{"compound": "amorphous SiO₂ with a surface F coverage of 4.1 nm⁻²", "system": "etch step (*O)SiF3 + CF4(g) → *OCF3 + SiF4(g) (CF4 breaking the last Si-O back bond; once the site has reacted with 1 HF), four-coordinate Si site, Si-F = 1.56/1.57/1.57 Å and Si-O = 1.61 Å in the initial state, 1.61 Å bond dissociates, 1.45 nm² periodic cell", "method": "r2SCAN+rVV10", "remark": "one patch of a glass that a learned potential made; one site of one small amorphous model; the surface is metastable, as it has a lower form", "d(O–C) of the new bond in the product [Å]": 1.35}